Calculations on In₄Cr₂Ca in I4/mmm with r2SCAN (remark: not the ground state) yield a formation energy of -0.1 eV per atom.
Calculations on BiPd₆Te₂ in I4mm with TM (remark: doubtful: it includes the strain energy of another functional's geometry) yield a formation energy of -0.3 eV per atom.
Calculations on CoTaP in Pnma with r2SCAN yield a formation energy of -0.8 eV per atom.
With HSE06, we obtain for Sn₅InAg in P4/mmm a formation energy of 0.2 eV per atom.
With r2SCAN, we obtain for Nb2Ag in P4/nmm a formation energy of 0.1 eV per atom.
Calculations on Ca₅S₄Se in C2/m with LDA (remark: doubtful: it includes the strain energy of another functional's geometry) yield a formation energy of -2.4 eV per atom.
Calculations on HfScIr2 in Pm-3m with r2SCAN yield a formation energy of -1.1 eV per atom.
With r2SCAN, we obtain for RuNbN in P4/nmm a formation energy of -0.7 eV per atom.
With PBEsol, we obtain for HfTiZr2O2 in Cm a formation energy of -1.8 eV per atom.
With optB88-vdW, we obtain for Pb2Sn2MgCdTe6 in C2 (remark: doubtful: it includes the strain energy of another functional's geometry) a formation energy of -0.4 eV per atom.
With HSE06, we obtain for AgBSe₂ in I4̄2d a formation energy of -0.2 eV per atom.
With LDA, we obtain for Zr₂HfSe₆ in P3̄1c (remark: doubtful: it includes the strain energy of another functional's geometry) a formation energy of -1.4 eV per atom.
Calculations on BaAsO3 in Fm-3m with vdW-DF2 yield a formation energy of -2.1 eV per atom.
Calculations on Mn₂PbSeTe₂ in P3m1 with SevenNet-0 (machine-learned potential) (remark: not the ground state) yield a formation energy of -0.2 eV per atom.
Calculations on CuCo₃Nb₂ in R3̄m with RPA@r2SCAN yield a formation energy of 0.0 eV per atom.
Calculations on Pt₃CrY₂Si₄ in P4̄m2 with r2SCAN+rVV10 yield a formation energy of -1.1 eV per atom.
Calculations on AuVZr₂ in P4/mmm with SCAN (remark: doubtful: it includes the strain energy of another functional's geometry) yield a formation energy of -0.3 eV per atom.
With MS1, we obtain for Rh₂SrSiGe in P4/nmm (remark: doubtful: it includes the strain energy of another functional's geometry) a formation energy of -0.7 eV per atom.
Calculations on SnPbK₂GeSe₄ in Cm with PET-MAD-S 1.6 (machine-learned potential) yield a formation energy of -0.8 eV per atom.
With mBEEF, we obtain for CaLi₂GeSe₄ in I4̄2m (remark: doubtful: it relaxed to a cell whose proportions differ from the given one's by over 8%) a formation energy of -1.2 eV per atom.
Calculations on TiLu₃O in Pm3̄m with HSE06 (remark: doubtful: it includes the strain energy of another functional's geometry) yield a formation energy of -1.1 eV per atom.
With LDA, we obtain for SnHf₃Se₇Te in P3m1 (remark: doubtful: it includes the strain energy of another functional's geometry) a formation energy of -1.0 eV per atom.
With SCAN+rVV10, we obtain for NiK₄O₄ in C2/m (remark: doubtful: it includes the strain energy of another functional's geometry) a formation energy of -1.3 eV per atom.
With r2SCAN, we obtain for Cd₆Se₅Te in P3̄m1 a formation energy of -0.6 eV per atom.